DFT results

According to TASK on r²SCAN+rVV10 geometries, vanadium-doped 2H-WSe2 (P63/mmc) at a doping level of 5.0×10²⁰ atoms/cm³ (3.12% W-site substitution) (bulk layered host at its undoped r2SCAN+rVV10 lattice constants, regularly spaced neutral dopants, without spin-orbit effects) (remark: not checked against measurements) has a dopant scattering strength for holes 0.27 eV from the band edge at scattering vector 0.95 Å⁻¹, as rms matrix element times cell volume of 53 eV Å³.
At the r2SCAN level, Zn at the B position in c-boron phosphide shows a Bader charge of the Zn atom in charge state -1 of 0.46 e.
At the RPBE//r²SCAN+rVV10 level, the reaction OH* → O* + H* (decomposition of an adsorbed fragment; the group's H moves to a surface N atom that is three or more bonds from its site, and its O atom bonds to a surface Ga atom that is two bonds from its site) at two bonded surface atoms (Ga-OH and N-H) on otherwise unpassivated GaN(10-10) surface (1.32 nm² slab cell) (remark: r2SCAN+rVV10 missed its lab check on barriers) shows a forward reaction barrier, Ea,fwd of 1.33 eV and a reverse barrier of 0.59 eV.
At the RPBE at r²SCAN's lattice level, the H_i-O_i complex in baddeleyite-type hafnium oxide (charge -1, C1 symmetry, local vibrational mode: the highest of 3, mainly a stretch of O-H) shows a mode frequency (harmonic) of 3542 1/cm.